Relaxed structures from a DFT study of these cases:
- dicarbonyl(cyclopentadienyl)(ethyl)ruthenium adsorbed on a full inhibitor layer of acetylacetone (enol) (bound by Hacac → C5H7O2* + ½ H2; 3.4 per nm²) on bare TiN(100)
- the reaction RuCpEt(CO)2 → Ru(C5H5)Et(CO)* + CO* (RuCpEt(CO)2 = dicarbonyl(cyclopentadienyl)(ethyl)ruthenium) at a full inhibitor layer of acetylacetone (enol) (bound by Hacac → C5H7O2* + ½ H2; 3.4 per nm²) on bare TiN(100)
- the reaction [C5H7O2]* + RuCpEt(CO)2 → Et* + [C5H7O2]Ru(C5H5)(CO)2* (RuCpEt(CO)2 = dicarbonyl(cyclopentadienyl)(ethyl)ruthenium) at a full inhibitor layer of acetylacetone (enol) (bound by Hacac → C5H7O2* + ½ H2; 3.4 per nm²) on bare TiN(100)
- the reaction RuCpEt(CO)2 → Ru(C5H5)(CO)2* + Et* (RuCpEt(CO)2 = dicarbonyl(cyclopentadienyl)(ethyl)ruthenium) at a full inhibitor layer of acetylacetone (enol) (bound by Hacac → C5H7O2* + ½ H2; 3.4 per nm²) on bare TiN(100)
- dicarbonyl(cyclopentadienyl)(ethyl)ruthenium adsorbed on a full inhibitor layer of acetylacetone (enol) (bound by Hacac → C5H7O2* + ½ H2; 3.4 per nm²), less one molecule per cell, on bare TiN(100)
- the reaction RuCpEt(CO)2 → Ru(C5H5)(CO)2* + Et* (RuCpEt(CO)2 = dicarbonyl(cyclopentadienyl)(ethyl)ruthenium) at a full inhibitor layer of acetylacetone (enol) (bound by Hacac → C5H7O2* + ½ H2; 3.4 per nm²), less one molecule per cell, on bare TiN(100)
- the reaction RuCpEt(CO)2 → Ru(C5H5)Et(CO)* + CO* (RuCpEt(CO)2 = dicarbonyl(cyclopentadienyl)(ethyl)ruthenium) at a full inhibitor layer of acetylacetone (enol) (bound by Hacac → C5H7O2* + ½ H2; 3.4 per nm²), less one molecule per cell, on bare TiN(100)
- the reaction [C5H7O2]* + RuCpEt(CO)2 → [C5H7O2]Ru(C5H5)Et(CO)* + CO (RuCpEt(CO)2 = dicarbonyl(cyclopentadienyl)(ethyl)ruthenium) at a full inhibitor layer of acetylacetone (enol) (bound by Hacac → C5H7O2* + ½ H2; 3.4 per nm²), less one molecule per cell, on bare TiN(100)

They can include metastable forms and reference structures, such as a clean host or a free molecule. Learned potentials proposed many of the starting structures, and made any amorphous part.

A slab (C39H52N80O14RuTi80), relaxed in r2SCAN+rVV10 with the first 80 atoms held:
266
Lattice="13.3585 0 0 0 13.3585 0 0 0 30" pbc="T T F"
N 0 0 6
N 6.679 0 6
Ti 4.676 0.668 6
Ti 11.355 0.668 6
N 2.672 1.336 6
N 9.351 1.336 6
Ti 0.668 2.004 6
Ti 7.347 2.004 6
N 5.343 2.672 6
N 12.023 2.672 6
Ti 3.34 3.34 6
Ti 10.019 3.34 6
N 1.336 4.008 6
N 8.015 4.008 6
Ti 6.011 4.676 6
Ti 12.691 4.676 6
N 4.008 5.343 6
N 10.687 5.343 6
Ti 2.004 6.011 6
Ti 8.683 6.011 6
N 0 6.679 6
N 6.679 6.679 6
Ti 4.676 7.347 6
Ti 11.355 7.347 6
N 2.672 8.015 6
N 9.351 8.015 6
Ti 0.668 8.683 6
Ti 7.347 8.683 6
N 5.343 9.351 6
N 12.023 9.351 6
Ti 3.34 10.019 6
Ti 10.019 10.019 6
N 1.336 10.687 6
N 8.015 10.687 6
Ti 6.011 11.355 6
Ti 12.691 11.355 6
N 4.008 12.023 6
N 10.687 12.023 6
Ti 2.004 12.691 6
Ti 8.683 12.691 6
Ti 0 0 8.112
Ti 6.679 0 8.112
N 4.676 0.668 8.112
N 11.355 0.668 8.112
Ti 2.672 1.336 8.112
Ti 9.351 1.336 8.112
N 0.668 2.004 8.112
N 7.347 2.004 8.112
Ti 5.343 2.672 8.112
Ti 12.023 2.672 8.112
N 3.34 3.34 8.112
N 10.019 3.34 8.112
Ti 1.336 4.008 8.112
Ti 8.015 4.008 8.112
N 6.011 4.676 8.112
N 12.691 4.676 8.112
Ti 4.008 5.343 8.112
Ti 10.687 5.343 8.112
N 2.004 6.011 8.112
N 8.683 6.011 8.112
Ti 0 6.679 8.112
Ti 6.679 6.679 8.112
N 4.676 7.347 8.112
N 11.355 7.347 8.112
Ti 2.672 8.015 8.112
Ti 9.351 8.015 8.112
N 0.668 8.683 8.112
N 7.347 8.683 8.112
Ti 5.343 9.351 8.112
Ti 12.023 9.351 8.112
N 3.34 10.019 8.112
N 10.019 10.019 8.112
Ti 1.336 10.687 8.112
Ti 8.015 10.687 8.112
N 6.011 11.355 8.112
N 12.691 11.355 8.112
Ti 4.008 12.023 8.112
Ti 10.687 12.023 8.112
N 2.004 12.691 8.112
N 8.683 12.691 8.112
N -0.001 0.002 10.24
N 6.679 0.002 10.242
Ti 4.64 0.658 10.222
Ti 11.318 0.658 10.221
Ti 0.7 2.005 10.228
Ti 7.381 2.004 10.231
N 5.343 2.671 10.236
N 12.022 2.671 10.236
Ti 3.309 3.336 10.231
Ti 9.988 3.336 10.232
Ti 6.045 4.686 10.216
Ti 12.724 4.686 10.215
N 4.009 5.341 10.242
N 10.688 5.341 10.242
Ti 1.983 6.021 10.225
Ti 8.662 6.021 10.227
Ti 4.672 7.352 10.231
Ti 11.35 7.352 10.231
Ti 0.696 8.668 10.221
Ti 7.376 8.669 10.224
N 5.344 9.351 10.242
N 12.023 9.351 10.241
Ti 3.315 10.036 10.224
Ti 9.993 10.036 10.226
Ti 6.017 11.35 10.234
Ti 12.695 11.349 10.23
Ti 2.027 12.683 10.227
Ti 8.706 12.683 10.23
N 2.673 1.333 10.267
N 9.352 1.333 10.269
N 1.336 4.011 10.26
N 8.015 4.011 10.26
N 6.672 6.686 10.257
N 13.351 6.686 10.255
N 2.679 8.015 10.262
N 9.358 8.016 10.263
N 1.331 10.687 10.261
N 8.01 10.687 10.264
N 4.015 12.017 10.26
N 10.694 12.017 10.261
Ti 5.338 2.673 12.207
Ti 12.018 2.673 12.207
Ti 4.007 5.351 12.222
Ti 10.687 5.35 12.224
Ti 12.024 9.349 12.22
Ti 5.345 9.35 12.221
Ti 0 13.35 12.215
Ti 6.68 13.35 12.218
N 4.7 0.674 12.326
N 11.38 0.674 12.325
N 0.652 1.997 12.339
N 7.332 1.998 12.343
N 5.986 4.672 12.304
N 12.666 4.673 12.302
N 2.019 6.007 12.305
N 8.698 6.007 12.306
N 4.671 7.345 12.327
N 11.351 7.345 12.327
N 0.656 8.687 12.289
N 7.336 8.687 12.293
N 3.354 10.01 12.298
N 10.034 10.01 12.301
N 6.015 11.354 12.327
N 12.695 11.353 12.321
N 1.989 12.694 12.304
N 8.671 12.695 12.31
Ti 2.67 1.331 12.423
Ti 9.356 1.332 12.429
N 3.356 3.352 12.363
N 10.036 3.353 12.362
Ti 1.342 4.003 12.39
Ti 8.022 4.003 12.39
Ti 0.01 6.674 12.389
Ti 6.687 6.673 12.393
Ti 2.679 8.019 12.425
Ti 9.357 8.018 12.426
Ti 1.337 10.68 12.421
Ti 8.017 10.681 12.429
Ti 4.004 12.026 12.408
Ti 10.687 12.026 12.411
O 2.788 1.236 14.409
O 9.492 1.258 14.421
O 1.055 4.169 14.375
O 7.741 4.179 14.376
O 6.577 6.776 14.389
O 13.263 6.788 14.386
O 2.604 8.037 14.375
O 9.287 8.035 14.377
O 1.332 10.641 14.366
O 8.017 10.645 14.38
O 4.038 11.995 14.376
O 10.739 11.998 14.373
H 5.593 2.178 14.846
H 12.226 2.181 14.854
C 0.069 3.941 15.145
H 0.569 1.852 15.194
H 7.29 1.86 15.196
C 6.773 3.941 15.165
C 13.093 2.505 15.448
C 6.056 6.314 15.45
C 12.729 6.318 15.436
C 6.45 2.501 15.454
C 9.979 1.245 15.595
C 3.342 1.273 15.554
C 2.24 8.077 15.591
C 8.925 8.071 15.594
C 1.387 10.445 15.618
C 8.064 10.438 15.632
C 4.233 12.281 15.592
C 10.896 12.258 15.601
H 3.443 3.401 15.658
C 12.657 4.948 15.74
H 9.921 3.371 15.779
C 6.009 4.947 15.775
H 3.141 6.167 15.939
H 9.841 6.168 15.933
H 4.801 7.979 15.893
H 11.481 7.983 15.907
H 5.404 10.534 15.981
H 12.092 10.521 15.959
H 0.314 12.252 16.028
H 7.007 12.256 16.041
C 4.016 0.197 16.149
C 10.63 0.15 16.183
C 1.733 9.227 16.219
C 8.412 9.215 16.225
C 3.199 2.563 16.315
C 9.794 2.494 16.416
H 8.155 6.24 16.397
H 1.46 6.26 16.418
C 2.398 6.819 16.397
C 9.089 6.807 16.393
C 5.517 7.333 16.405
C 12.201 7.331 16.406
H 6.141 2.35 16.489
H 12.797 2.38 16.491
C 4.646 11.142 16.478
C 11.328 11.111 16.469
C 1.091 11.636 16.485
C 7.757 11.618 16.512
H 1.987 12.258 16.55
H 2.158 2.71 16.616
H 5.379 4.659 16.609
H 12.009 4.659 16.558
H 10.471 10.447 16.621
H 3.779 10.492 16.632
H 8.658 12.225 16.628
H 6.348 7.976 16.707
H 13.037 7.968 16.706
H 8.774 2.538 16.808
H 4.354 0.34 17.169
H 10.864 0.25 17.236
H 3.824 2.594 17.207
H 10.481 2.538 17.26
H 5.059 6.888 17.285
H 11.752 6.875 17.286
H 1.621 9.174 17.296
H 8.298 9.157 17.302
H 2.673 7.032 17.43
H 9.355 7.013 17.43
H 11.695 11.435 17.442
H 5.011 11.476 17.448
H 7.421 11.314 17.503
H 0.799 11.352 17.495
H 12.841 0.539 17.984
H 2.141 0.747 18.118
C 0.061 0.626 18.89
O 2.545 4.685 18.851
C 1.467 0.738 18.961
O 11.622 4.408 19.088
C 1.775 3.913 19.225
C 12.518 3.736 19.365
Ru 0.576 2.655 19.85
C 12.909 0.639 20.23
C 1.842 0.818 20.341
H 11.872 0.559 20.516
H 2.848 0.89 20.723
C 0.653 0.742 21.113
H 0.314 4.78 21.543
C 0.589 3.739 21.714
H 2.721 4.136 21.87
H 0.595 0.796 22.189
H 13.147 3.293 22.31
C 1.918 3.67 22.445
H 2.225 2.643 22.656
H 1.861 4.193 23.407

A slab (C39H52N80O14RuTi80), relaxed in r2SCAN+rVV10 with the first 80 atoms held:
266
Lattice="13.3585 0 0 0 13.3585 0 0 0 30" pbc="T T F"
N 0 0 6
N 6.679 0 6
Ti 4.676 0.668 6
Ti 11.355 0.668 6
N 2.672 1.336 6
N 9.351 1.336 6
Ti 0.668 2.004 6
Ti 7.347 2.004 6
N 5.343 2.672 6
N 12.023 2.672 6
Ti 3.34 3.34 6
Ti 10.019 3.34 6
N 1.336 4.008 6
N 8.015 4.008 6
Ti 6.011 4.676 6
Ti 12.691 4.676 6
N 4.008 5.343 6
N 10.687 5.343 6
Ti 2.004 6.011 6
Ti 8.683 6.011 6
N 0 6.679 6
N 6.679 6.679 6
Ti 4.676 7.347 6
Ti 11.355 7.347 6
N 2.672 8.015 6
N 9.351 8.015 6
Ti 0.668 8.683 6
Ti 7.347 8.683 6
N 5.343 9.351 6
N 12.023 9.351 6
Ti 3.34 10.019 6
Ti 10.019 10.019 6
N 1.336 10.687 6
N 8.015 10.687 6
Ti 6.011 11.355 6
Ti 12.691 11.355 6
N 4.008 12.023 6
N 10.687 12.023 6
Ti 2.004 12.691 6
Ti 8.683 12.691 6
Ti 0 0 8.112
Ti 6.679 0 8.112
N 4.676 0.668 8.112
N 11.355 0.668 8.112
Ti 2.672 1.336 8.112
Ti 9.351 1.336 8.112
N 0.668 2.004 8.112
N 7.347 2.004 8.112
Ti 5.343 2.672 8.112
Ti 12.023 2.672 8.112
N 3.34 3.34 8.112
N 10.019 3.34 8.112
Ti 1.336 4.008 8.112
Ti 8.015 4.008 8.112
N 6.011 4.676 8.112
N 12.691 4.676 8.112
Ti 4.008 5.343 8.112
Ti 10.687 5.343 8.112
N 2.004 6.011 8.112
N 8.683 6.011 8.112
Ti 0 6.679 8.112
Ti 6.679 6.679 8.112
N 4.676 7.347 8.112
N 11.355 7.347 8.112
Ti 2.672 8.015 8.112
Ti 9.351 8.015 8.112
N 0.668 8.683 8.112
N 7.347 8.683 8.112
Ti 5.343 9.351 8.112
Ti 12.023 9.351 8.112
N 3.34 10.019 8.112
N 10.019 10.019 8.112
Ti 1.336 10.687 8.112
Ti 8.015 10.687 8.112
N 6.011 11.355 8.112
N 12.691 11.355 8.112
Ti 4.008 12.023 8.112
Ti 10.687 12.023 8.112
N 2.004 12.691 8.112
N 8.683 12.691 8.112
N -0.001 0.002 10.239
N 6.679 0.002 10.241
Ti 4.639 0.657 10.22
Ti 11.318 0.658 10.22
Ti 0.702 2.005 10.227
Ti 7.382 2.004 10.229
N 5.344 2.672 10.236
N 12.023 2.672 10.235
Ti 3.309 3.336 10.229
Ti 9.988 3.336 10.23
Ti 6.046 4.687 10.216
Ti 12.725 4.686 10.215
N 4.009 5.341 10.241
N 10.688 5.341 10.241
Ti 1.984 6.022 10.226
Ti 8.663 6.022 10.227
Ti 4.67 7.353 10.234
Ti 11.348 7.353 10.234
Ti 0.697 8.667 10.223
Ti 7.376 8.667 10.226
N 5.344 9.35 10.242
N 12.023 9.35 10.241
Ti 3.315 10.034 10.224
Ti 9.993 10.035 10.225
Ti 6.016 11.349 10.232
Ti 12.694 11.349 10.228
Ti 2.029 12.683 10.224
Ti 8.708 12.684 10.226
N 2.673 1.333 10.267
N 9.352 1.333 10.268
N 1.336 4.011 10.26
N 8.015 4.01 10.26
N 6.672 6.685 10.259
N 13.351 6.685 10.256
N 2.678 8.015 10.266
N 9.357 8.016 10.267
N 1.331 10.687 10.258
N 8.01 10.687 10.261
N 4.015 12.017 10.259
N 10.694 12.017 10.26
Ti 5.338 2.674 12.205
Ti 12.018 2.674 12.205
Ti 4.005 5.353 12.22
Ti 10.684 5.353 12.221
Ti 5.345 9.348 12.223
Ti 12.024 9.347 12.221
Ti 0 13.352 12.213
Ti 6.679 13.353 12.217
N 4.701 0.673 12.325
N 11.381 0.673 12.323
N 0.652 1.995 12.338
N 7.332 1.996 12.341
N 5.986 4.668 12.305
N 12.666 4.669 12.303
N 2.019 6.007 12.308
N 8.698 6.008 12.31
N 4.67 7.345 12.337
N 11.349 7.345 12.337
N 0.655 8.688 12.293
N 7.334 8.688 12.3
N 3.352 10.01 12.298
N 10.032 10.01 12.3
N 6.013 11.354 12.323
N 12.693 11.354 12.317
N 1.991 12.696 12.298
N 8.673 12.698 12.303
Ti 2.673 1.327 12.424
Ti 9.359 1.328 12.428
N 3.357 3.351 12.36
N 10.037 3.352 12.358
Ti 1.344 3.997 12.389
Ti 8.023 3.996 12.389
Ti 0.013 6.669 12.387
Ti 6.691 6.669 12.392
Ti 2.675 8.024 12.434
Ti 9.354 8.025 12.436
Ti 1.336 10.686 12.411
Ti 8.017 10.688 12.419
Ti 4.007 12.024 12.408
Ti 10.69 12.024 12.41
O 2.804 1.231 14.409
O 9.509 1.255 14.419
O 1.08 4.133 14.378
O 7.764 4.134 14.38
O 6.607 6.715 14.385
O 13.292 6.731 14.378
O 2.566 8.065 14.4
O 9.247 8.071 14.406
O 1.317 10.687 14.353
O 8.003 10.701 14.367
O 4.036 11.984 14.374
O 10.737 11.989 14.371
H 5.646 2.117 14.879
H 12.282 2.128 14.871
H 0.622 1.815 15.232
H 7.344 1.818 15.232
C 0.105 3.9 15.161
C 6.809 3.895 15.183
C 6.057 6.256 15.432
C 12.732 6.267 15.417
C 6.499 2.454 15.486
C 13.14 2.464 15.472
C 9.994 1.236 15.594
C 3.349 1.257 15.559
C 2.136 8.109 15.595
C 8.794 8.105 15.593
C 1.311 10.487 15.605
C 7.983 10.49 15.617
C 10.863 12.232 15.606
C 4.2 12.251 15.599
H 3.506 3.381 15.661
H 10.007 3.364 15.764
C 6.037 4.898 15.785
C 12.687 4.905 15.752
H 9.168 6.006 15.783
H 4.635 7.794 15.761
H 11.313 7.8 15.784
H 2.718 6.06 15.862
H 5.347 10.49 16.002
H 12.029 10.479 15.983
H 0.198 12.271 16.009
H 6.886 12.284 16.021
C 10.61 0.126 16.19
C 3.992 0.166 16.161
C 1.607 9.259 16.207
C 8.264 9.252 16.209
C 3.23 2.551 16.317
C 5.418 7.277 16.319
C 12.115 7.287 16.32
C 9.844 2.496 16.406
C 8.9 6.849 16.419
C 2.262 6.867 16.435
H 6.193 2.311 16.523
H 12.835 2.348 16.514
H 12.871 8.046 16.538
C 4.574 11.095 16.481
C 11.252 11.068 16.473
C 1.002 11.683 16.459
C 7.667 11.677 16.482
H 1.884 12.329 16.489
H 2.191 2.727 16.604
H 5.398 4.612 16.612
H 12.032 4.619 16.564
H 6.169 8.033 16.56
H 3.699 10.449 16.595
H 10.384 10.41 16.585
H 8.555 12.311 16.551
H 8.824 2.579 16.79
H 1.285 6.529 16.782
H 7.958 6.628 16.92
H 10.83 0.218 17.247
H 4.315 0.298 17.188
H 3.845 2.568 17.217
H 5.012 6.848 17.232
H 11.742 6.856 17.247
H 9.647 6.967 17.204
H 10.528 2.523 17.254
H 2.852 7.063 17.331
H 1.447 9.194 17.278
H 8.086 9.176 17.277
H 0.738 11.41 17.48
H 4.907 11.412 17.468
H 7.37 11.388 17.489
H 11.587 11.376 17.463
H 12.814 0.557 17.974
H 2.112 0.756 18.153
O 2.52 4.695 18.831
C 0.018 0.654 18.89
C 1.423 0.759 18.984
O 11.588 4.452 19.059
C 1.741 3.931 19.205
C 12.479 3.776 19.341
Ru 0.529 2.689 19.838
C 12.842 0.684 20.219
C 1.774 0.852 20.37
H 11.799 0.615 20.486
H 2.772 0.922 20.77
C 0.57 0.791 21.121
H 0.295 4.842 21.501
C 0.542 3.796 21.69
H 2.683 4.134 21.868
H 0.492 0.857 22.195
H 13.081 3.378 22.281
C 1.858 3.705 22.442
H 2.132 2.675 22.681
H 1.803 4.252 23.39

A slab (C34H45N80O12RuTi80), relaxed in r2SCAN+rVV10 with the first 80 atoms held:
252
Lattice="13.3585 0 0 0 13.3585 0 0 0 27.5" pbc="T T F"
N 0 0 6
N 6.679 0 6
Ti 4.676 0.668 6
Ti 11.355 0.668 6
N 2.672 1.336 6
N 9.351 1.336 6
Ti 0.668 2.004 6
Ti 7.347 2.004 6
N 5.343 2.672 6
N 12.023 2.672 6
Ti 3.34 3.34 6
Ti 10.019 3.34 6
N 1.336 4.008 6
N 8.015 4.008 6
Ti 6.011 4.676 6
Ti 12.691 4.676 6
N 4.008 5.343 6
N 10.687 5.343 6
Ti 2.004 6.011 6
Ti 8.683 6.011 6
N 0 6.679 6
N 6.679 6.679 6
Ti 4.676 7.347 6
Ti 11.355 7.347 6
N 2.672 8.015 6
N 9.351 8.015 6
Ti 0.668 8.683 6
Ti 7.347 8.683 6
N 5.343 9.351 6
N 12.023 9.351 6
Ti 3.34 10.019 6
Ti 10.019 10.019 6
N 1.336 10.687 6
N 8.015 10.687 6
Ti 6.011 11.355 6
Ti 12.691 11.355 6
N 4.008 12.023 6
N 10.687 12.023 6
Ti 2.004 12.691 6
Ti 8.683 12.691 6
Ti 0 0 8.112
Ti 6.679 0 8.112
N 4.676 0.668 8.112
N 11.355 0.668 8.112
Ti 2.672 1.336 8.112
Ti 9.351 1.336 8.112
N 0.668 2.004 8.112
N 7.347 2.004 8.112
Ti 5.343 2.672 8.112
Ti 12.023 2.672 8.112
N 3.34 3.34 8.112
N 10.019 3.34 8.112
Ti 1.336 4.008 8.112
Ti 8.015 4.008 8.112
N 6.011 4.676 8.112
N 12.691 4.676 8.112
Ti 4.008 5.343 8.112
Ti 10.687 5.343 8.112
N 2.004 6.011 8.112
N 8.683 6.011 8.112
Ti 0 6.679 8.112
Ti 6.679 6.679 8.112
N 4.676 7.347 8.112
N 11.355 7.347 8.112
Ti 2.672 8.015 8.112
Ti 9.351 8.015 8.112
N 0.668 8.683 8.112
N 7.347 8.683 8.112
Ti 5.343 9.351 8.112
Ti 12.023 9.351 8.112
N 3.34 10.019 8.112
N 10.019 10.019 8.112
Ti 1.336 10.687 8.112
Ti 8.015 10.687 8.112
N 6.011 11.355 8.112
N 12.691 11.355 8.112
Ti 4.008 12.023 8.112
Ti 10.687 12.023 8.112
N 2.004 12.691 8.112
N 8.683 12.691 8.112
N 0 0.001 10.243
N 6.678 0.005 10.242
Ti 4.641 0.66 10.223
Ti 11.32 0.652 10.226
Ti 0.7 2.003 10.227
Ti 7.375 2.011 10.232
N 5.342 2.674 10.238
N 12.022 2.669 10.236
Ti 3.311 3.334 10.235
Ti 9.99 3.332 10.231
Ti 6.043 4.693 10.22
Ti 12.723 4.681 10.214
N 4.007 5.34 10.245
N 10.689 5.339 10.242
Ti 1.98 6.021 10.23
Ti 8.659 6.001 10.216
Ti 11.378 7.342 10.226
Ti 4.67 7.35 10.233
N 9.36 8.015 10.24
Ti 0.693 8.674 10.228
Ti 7.346 8.658 10.205
N 12.03 9.35 10.239
N 5.339 9.351 10.239
Ti 3.319 10.029 10.229
Ti 10.026 10.047 10.211
N 8.01 10.689 10.237
Ti 12.696 11.35 10.232
Ti 5.991 11.36 10.223
Ti 2.03 12.68 10.23
Ti 8.712 12.706 10.221
N 2.672 1.332 10.27
N 9.351 1.339 10.267
N 1.336 4.009 10.262
N 8.013 4.008 10.262
N -0.001 6.683 10.258
N 6.672 6.682 10.252
N 2.677 8.014 10.267
N 1.333 10.687 10.265
N 4.01 12.018 10.263
N 10.695 12.022 10.261
Ti 5.338 2.674 12.212
Ti 12.012 2.671 12.206
Ti 4.01 5.355 12.228
Ti 10.683 5.352 12.223
Ti 9.352 8.02 12.224
Ti 5.352 9.346 12.223
Ti 12.02 9.352 12.224
Ti 8.022 10.682 12.213
Ti 13.355 13.346 12.219
Ti 6.679 13.352 12.218
N 4.7 0.673 12.329
N 11.376 0.672 12.334
N 0.651 1.992 12.331
N 7.327 1.999 12.343
N 5.986 4.675 12.313
N 12.664 4.669 12.298
N 2.02 6.002 12.313
N 8.708 6.026 12.321
N 4.678 7.345 12.339
N 0.655 8.683 12.298
N 7.361 8.704 12.326
N 3.357 10.008 12.305
N 10.014 10 12.341
N 12.688 11.353 12.332
N 1.99 12.693 12.311
N 8.662 12.682 12.326
Ti 2.673 1.322 12.432
Ti 9.349 1.333 12.426
N 3.355 3.35 12.367
N 10.035 3.357 12.359
Ti 1.344 3.993 12.389
Ti 8.02 4.01 12.392
Ti 0.013 6.67 12.392
Ti 6.706 6.683 12.387
N 11.336 7.352 12.354
Ti 2.678 8.023 12.432
Ti 1.341 10.683 12.43
N 6.039 11.344 12.351
Ti 4.006 12.018 12.412
Ti 10.678 12.025 12.419
O 2.768 1.248 14.431
O 9.441 1.307 14.409
O 1.035 4.085 14.382
O 7.727 4.203 14.394
O 13.288 6.696 14.386
O 6.711 6.825 14.377
O 2.601 8.047 14.387
O 1.342 10.64 14.372
O 4.054 12.019 14.375
O 10.626 12.005 14.392
H 12.156 2.123 14.793
H 5.42 2.382 14.821
H 0.491 1.748 15.139
C 0.041 3.849 15.136
H 7.086 1.906 15.171
C 6.748 4.027 15.183
C 13.028 2.412 15.4
C 6.302 2.613 15.438
C 12.691 6.224 15.401
C 6.15 6.428 15.442
C 3.257 1.243 15.604
C 9.812 1.24 15.621
C 2.243 8.094 15.606
C 1.348 10.444 15.626
C 10.614 12.221 15.641
C 4.339 12.332 15.568
C 12.631 4.861 15.729
H 11.489 7.95 15.704
H 4.817 8.06 15.667
O 8.95 8.27 15.661
H 3.118 3.364 15.827
H 9.824 3.365 15.816
C 6.055 5.078 15.81
H 5.953 10.957 15.793
H 3.222 6.231 15.987
H 0.054 12.098 16.011
H 11.657 10.394 16.061
C 10.319 0.094 16.242
C 3.995 0.192 16.169
C 1.724 9.237 16.235
H 1.507 6.22 16.326
C 12.049 7.229 16.301
C 5.55 7.523 16.275
H 12.714 2.259 16.434
C 2.999 2.469 16.442
C 9.644 2.492 16.445
C 2.411 6.828 16.404
C 5.077 11.287 16.36
H 5.975 2.463 16.467
H 11.948 4.572 16.519
H 6.332 8.24 16.533
H 4.427 10.414 16.483
C 10.91 11.042 16.523
C 0.919 11.612 16.469
H 1.727 12.351 16.486
H 5.383 4.818 16.621
H 9.992 10.459 16.635
H 1.964 2.468 16.792
H 8.613 2.562 16.805
H 12.835 7.79 16.815
C 8.923 8.031 16.788
H 11.397 6.77 17.041
H 4.321 0.331 17.193
H 5.072 7.172 17.187
H 10.479 0.156 17.312
H 3.652 2.514 17.313
H 10.304 2.499 17.313
H 1.581 9.175 17.308
H 5.39 11.641 17.341
H 8.667 4.866 17.518
H 2.594 7.032 17.46
H 0.683 11.324 17.493
H 11.243 11.339 17.516
H 7.799 10.074 18.048
C 8.577 5.381 18.463
H 6.42 5.966 18.477
Ru 8.916 7.636 18.597
C 10.435 8.649 18.871
H 6.665 9.002 18.851
C 7.689 9.384 18.887
C 7.381 5.985 18.963
O 11.424 9.198 19.095
H 10.634 5.27 19.319
C 9.61 5.6 19.404
C 7.685 6.572 20.22
C 7.95 10.116 20.192
H 8.94 10.577 20.203
H 7.216 10.917 20.345
C 9.057 6.354 20.492
H 6.998 7.121 20.844
H 7.894 9.454 21.059
H 9.59 6.681 21.371
